Crystal, Case, Theory, Remark, Binding energy to the surface (negative if bound) [eV]
adsorbed Br2 on an unsupported MoS2 monolayer, "non-dissociative adsorption, θ = 0.72 nm⁻²", RPBE-D3//r2SCAN+rVV10, not checked against measurements, -0.36